- Cd<sub>4</sub>PbSTe<sub>4</sub> (R3m, #160): TASK hole eff. mass (directional harmonic avg.) 0.427 m_e
- Al5P3Sb2 (I-4m2): r2SCAN meta-GGA (remark: doubtful) hole eff. mass (directional harmonic avg.) 0.317 m_e
- Ba3MoS6 (C2/m): MGGAC (remark: doubtful) hole eff. mass (directional harmonic avg.) 1.076 m_e
- ZnGa<sub>2</sub>SeS<sub>3</sub> (Cm, #8): GGA-PBEsol (remark: doubtful) hole eff. mass (directional harmonic avg.) 0.375 m_e
- NaBeN (P6<sub>3</sub>/mmc, #194): GGA-PBEsol (remark: doubtful) hole eff. mass (directional harmonic avg.) 0.588 m_e
- K<sub>2</sub>PdF<sub>3</sub>Cl (Amm2, #38): r²SCAN+D3(BJ)-ATM (remark: doubtful) hole eff. mass (directional harmonic avg.) 1.672 m_e
- In<sub>2</sub>BAl<sub>2</sub>N<sub>5</sub> (R3m, #160): GGA-PBEsol hole eff. mass (directional harmonic avg.) 0.515 m_e
- FrAlO<sub>2</sub> (Fd-3m, #227): r2SCAN meta-GGA (remark: doubtful) hole eff. mass (directional harmonic avg.) 1.691 m_e
- Cd<sub>7</sub>S<sub>4</sub>Te<sub>3</sub> (Imm2, #44): r2SCAN meta-GGA hole eff. mass (directional harmonic avg.) 0.275 m_e, maximum phonon frequency at Γ (simulation cell) 281.2 cm⁻¹
- ZnCN<sub>2</sub> (I-4m2, #119): DFT-LDA hole eff. mass (directional harmonic avg.) 0.801 m_e, Voigt–Reuss–Hill shear modulus 18.99 GPa, polycrystalline Young's modulus (Hill) 53.57 GPa, elastic stiffness constant C<sub>11</sub> 137.1 GPa, elastic stiffness constant C<sub>12</sub> 26.48 GPa
- CdZnSnSe4 (I-4): PBEsol+D3(BJ) hole eff. mass (directional harmonic avg.) 0.189 m_e
- SrLaBiS (R3m, #160): r2SCAN meta-GGA hole eff. mass (directional harmonic avg.) 0.388 m_e
- RbAgI<sub>2</sub>O<sub>6</sub> (Pm, #6): r2SCAN meta-GGA hole eff. mass (directional harmonic avg.) 0.650 m_e
- Cs<sub>2</sub>TeICl<sub>5</sub> (I4mm, #107): GGA-PBEsol hole eff. mass (directional harmonic avg.) 1.584 m_e, Voigt–Reuss–Hill shear modulus 5.91 GPa, polycrystalline Young's modulus (Hill) 14.95 GPa, maximum phonon frequency at Γ (simulation cell) 263.8 cm⁻¹, VRH Poisson's ratio 0.264, speed of sound (longitudinal, polycrystalline) 2.210 km s⁻¹
- MgCdZn<sub>2</sub>S<sub>4</sub> (I-42m, #121): WC hole eff. mass (directional harmonic avg.) 0.425 m_e
- Al<sub>4</sub>Se<sub>5</sub>S (P1, #1): SOGGA hole eff. mass (directional harmonic avg.) 1.008 m_e, maximum phonon frequency at Γ (simulation cell) 425.1 cm⁻¹, enthalpy of mixing ΔH<sub>mix</sub> from the Cc end members Al<sub>2</sub>Se<sub>3</sub> and Al<sub>2</sub>S<sub>3</sub> 3.803 meV atom⁻¹
- CdMg<sub>5</sub>S<sub>4</sub>Te<sub>2</sub> (P3m1, #156): SCAN hole eff. mass (directional harmonic avg.) 0.516 m_e
- Sb<sub>2</sub>BiPTe<sub>2</sub>Se<sub>4</sub> (Cm, #8): r²SCAN+D3(BJ) (remark: doubtful) hole eff. mass (directional harmonic avg.) 0.356 m_e
- MgHg2Zn2Se5 (I-4m2): TASK hole eff. mass (directional harmonic avg.) 0.321 m_e
- NaLiZnSeS (Cm, #8): HSE06 hybrid DFT hole eff. mass (directional harmonic avg.) 0.684 m_e, Voigt–Reuss–Hill shear modulus 22.04 GPa, polycrystalline Young's modulus (Hill) 55.46 GPa, maximum phonon frequency at Γ (simulation cell) 438.3 cm⁻¹, enthalpy of mixing ΔH<sub>mix</sub> from the P3m1 end members NaLiZnSe<sub>2</sub> and NaLiZnS<sub>2</sub> 5.951 meV atom⁻¹, VRH Poisson's ratio 0.258
- Al<sub>3</sub>AsSb<sub>2</sub> (P3m1, #156): TPSS hole eff. mass (directional harmonic avg.) 0.205 m_e
- Li2SOH2 (Pmn21): GGA-PBEsol hole eff. mass (directional harmonic avg.) 0.845 m_e, Voigt–Reuss–Hill shear modulus 11.68 GPa, polycrystalline Young's modulus (Hill) 31.29 GPa, enthalpy of mixing ΔH<sub>mix</sub> from the Ama2 end members LiOH and LiSH 22.55 meV atom⁻¹, VRH Poisson's ratio 0.340, speed of sound (longitudinal, polycrystalline) 5.405 km s⁻¹
- ScGaCO (R-3m, #166): GGA-PBEsol hole eff. mass (directional harmonic avg.) 0.297 m_e, Voigt–Reuss–Hill shear modulus 109.3 GPa, polycrystalline Young's modulus (Hill) 271.7 GPa, elastic stiffness constant C<sub>11</sub> 363.0 GPa, elastic stiffness constant C<sub>12</sub> 86.40 GPa
- In<sub>2</sub>Te<sub>5</sub>(I): r²SCAN+D3(BJ) (remark: doubtful) hole eff. mass (directional harmonic avg.) 0.387 m_e
- BeNbOsGa (F-43m): r2SCAN meta-GGA hole eff. mass (directional harmonic avg.) 0.353 m_e
- Li<sub>2</sub>ScTlS<sub>2</sub>Se<sub>2</sub> (P1, #1): TASK (remark: doubtful) hole eff. mass (directional harmonic avg.) 2.596 m_e
- Pb<sub>5</sub>SeTe<sub>4</sub> (R3m, #160): GGA-PBEsol (remark: doubtful: the gap is so narrow that the bands may be inverted) hole eff. mass (directional harmonic avg.) 0.463 m_e
- Sn<sub>2</sub>Ta<sub>3</sub>SbO<sub>12</sub> (P1, #1): r2SCAN meta-GGA hole eff. mass (directional harmonic avg.) 1.370 m_e, maximum phonon frequency at Γ (simulation cell) 916.3 cm⁻¹, enthalpy of mixing ΔH<sub>mix</sub> from the C2/c end members SnSb<sub>2</sub>O<sub>6</sub> and SnTa<sub>2</sub>O<sub>6</sub> -11.95 meV atom⁻¹
- CdZn4Te5 (R3m): optB86b-vdW+U hole eff. mass (directional harmonic avg.) 0.288 m_e
- ordered In0.25Ga0.25Al0.5P0.75Sb0.25 (Cm): GGA-PBEsol hole eff. mass (directional harmonic avg.) 0.208 m_e, Voigt–Reuss–Hill shear modulus 37.86 GPa, polycrystalline Young's modulus (Hill) 96.47 GPa, maximum phonon frequency at Γ (simulation cell) 428.0 cm⁻¹, enthalpy of mixing ΔH<sub>mix</sub> from the Cm end members In<sub>2</sub>Al<sub>2</sub>P<sub>3</sub>Sb and Ga<sub>2</sub>Al<sub>2</sub>P<sub>3</sub>Sb -5.876 meV atom⁻¹, VRH Poisson's ratio 0.274
- CaMgSe2 (R-3m): WC hole eff. mass (directional harmonic avg.) 0.387 m_e
- Fr<sub>2</sub>Tl<sub>2</sub>I<sub>3</sub>Br (Pm, #6): GGA-PBEsol (remark: doubtful) hole eff. mass (directional harmonic avg.) 0.976 m_e